DFT results

[PBEsol] tetragonal WRhPt (space group #107): compression modulus = 293 GPa